DFT results

| Compound | Space group | Functional | Result |
|---|---|---|---|
| LuYO2(O2) | Cm, #8 | Boltzmann equation in r²SCAN | share of the lattice thermal conductivity that is tunnelling between modes at 300 K by the Boltzmann equation in r2SCAN 1.01 %; ratio of the best direction's lattice thermal conductivity to the worst's at 300 K by the Boltzmann equation in r2SCAN 1.43; lattice thermal conductivity in r2SCAN at 300 K in the worst direction 12.5 W/(m K); mean width of the phonons, as a share of their frequency, at 300 K by the Boltzmann equation in r2SCAN 1.21 %; mean lattice thermal conductivity at 300 K by the Boltzmann equation in r2SCAN 15.72 W/(m K) |
| copper gold sulfide (CuAuS) | Cmcm, #63 | Boltzmann equation in r²SCAN | share of the lattice thermal conductivity that is tunnelling between modes at 300 K by the Boltzmann equation in r2SCAN 3.09 %; ratio of the best direction's lattice thermal conductivity to the worst's at 300 K by the Boltzmann equation in r2SCAN 2.62; lattice thermal conductivity in its worst direction at 300 K by the Boltzmann equation in r2SCAN 1.61 W/(m K); mean width of the phonons, as a share of their frequency, at 300 K by the Boltzmann equation in r2SCAN 3.31 %; mean lattice thermal conductivity in r2SCAN at 300 K 2.97 W/(m K) |